DFT results

DFT (PBE) gives cubic copper (#225) a bulk modulus B of 138 GPa. Experiment gives Cu (Fm-3m) a bulk modulus of 140 GPa (fcc).